Simulation summary

r²SCAN+D3(BJ) predicts that In₄Se₃S (P-3m1) has a unit-cell parameter a of 3.985 Å and a lattice parameter c of 33.55 Å. DFT-r2SCAN predicts that Y₂Ir₃Ga (P6₃/mmc) has a unit-cell parameter a of 5.531 Å, a lattice parameter c of 8.074 Å, a calculated density of 12.80 g/cc, an avg. NN distance rNN of 2.718 Å and a minimum distance between any two atoms of 2.593 Å.